Computed values

formula	symmetry	case	functional	remark	result
(112̄0)-oriented rhombohedral Hf₃C₂ surface	R3̄m	slab thickness = 6.5 Å	hybrid DFT (HSE06)	-	vacuum work function 3.2 eV
tetragonal Ni₄ScAs₂	P4₂/mnm	-	DFT (r2SCAN)	-	cell length a 7.049 Å; c-axis length 3.708 Å
IrRuSc₂	-	thin (110)-oriented layer, approximately 9 Å thick, with Pt on the outermost Ir sites	hybrid DFT (HSE06)	-	vacuum work function 4.2 eV
YMnC2	P63/mmc	-	PBEsol+DMFT	-	largest lasting magnetic moment of any d shell in the paramagnetic regime 2.441 Bohr magnetons; maximum short-time (τ = 0) d-shell moment 2.913 Bohr magnetons
(112̄0)-oriented trigonal Ni₂Co₃Fe surface	P3m1	slab thickness = 4.9 Å	hybrid DFT (HSE06)	doubtful	vacuum work function 4.1 eV
(101)-oriented tetragonal Ni₅Pt surface	P4/mmm	slab thickness = 12.5 Å	DFT (r2SCAN)	-	net spin moment 0.7 μ_B/atom
tetragonal AgLaCa₂F₈	I4/mmm	neutral Ag_Ca defect, relative to the pure elements, supercell of 24 atoms	PET-OMat-S (machine-learned potential)	-	defect formation energy 8.5 eV
monoclinic ZnHg₃Se₂Te₂	Pm	As_Te defect (next to 4 Hg), substituted fraction x = 1/8	hybrid DFT (HSE06)	doubtful: it includes the strain energy of another functional's geometry	substitutional energy 1.0 eV
monoclinic Ga₂CdGeO₆	C2/c	-	r2SCAN+D3(BJ)	-	average electron effective mass 0.30 mₑ
monoclinic RhSbS₃	P2₁/m	atomically thin sheet, layer count 1	mTASK	-	electron affinity 4.3 eV
(100)-oriented orthorhombic Ga₃NPAs surface	Imm2	slab thickness = 7.4 Å	DFT-LDA	doubtful: it includes the strain energy of another functional's geometry	surface energy per unit area 0.8 J/m2
BaCoTaO5	C2/c	(110) surface, 10.6 Å film	DFT (PBEsol)	-	vacuum work function 4.0 eV
monoclinic CuCa₂F₈	C2/m	-	PBEsol+D3(BJ)	-	max. atomic spin moment m_s 0.000 Bohr magnetons
CdI2-type CoBr₂	-	atomically thin sheet, layer count 1	LDA+U	-	max. atomic spin moment m_s 2.575 Bohr magnetons
(110)-oriented monoclinic PbLiCsSe₂ surface	C2/m	slab thickness = 8.6 Å	DFT (r2SCAN)	-	valence band maximum below the vacuum level 4.0 eV
monoclinic WP₂	C2/m	Bi_P defect (6-fold site), substituted fraction x = 1/24	DFT (PBEsol)	-	near-Fermi-level density of states (DOS, window half-width ≈ 0.4 eV) 0.333 states/eV per atom
Fr3As	P63/mmc	(0001) surface, 22.7 Å film	hybrid DFT (HSE06)	doubtful	vacuum work function 1.7 eV
monoclinic WCaO₄	C2/c	-	hybrid DFT (HSE06)	-	computed maximum bandgap in the neighbourhood of the Fermi energy 5.710 eV; computed E_LUMO − E_HOMO 5.710 eV
tetragonal ZnCdMg₂O₄	P4̄m2	neutral Cd_Zn defect, cell size N_atoms = 32	PBEsol+D3(BJ)	-	computed maximum bandgap in the neighbourhood of the Fermi energy 1.325 eV; computed E_LUMO − E_HOMO 1.325 eV
tetragonal Ru₂Sc₃Mg	P4/mmm	Pt_Ru defect, substituted fraction x = 1/8	hybrid DFT (HSE06)	doubtful: it includes the strain energy of another functional's geometry	substitutional energy -1.5 eV
tetragonal ZnPt₄Fe	P4/mmm	-	DFT (PBEsol)	-	min. optical phonon freq. at Γ (imag. as negative) 58.23 cm^-1
(100)-oriented tetragonal CuHfGe₂ surface	P4/nmm	slab thickness = 7.5 Å	DFT (r2SCAN)	-	surface energy per unit area 1.8 J/m2
tetragonal Ga₄Au₃PdBa₂	P4̄m2	neutral Vac_Ga defect (site 2 of 3), cell size N_atoms = 30	r2SCAN+SOC	-	near-Fermi-level density of states (DOS, window half-width ≈ 0.4 eV) 0.517 states/eV per atom
monoclinic CoTeI	C2/m	-	LDA+U	-	min. optical phonon freq. at Γ (imag. as negative) 77.90 cm^-1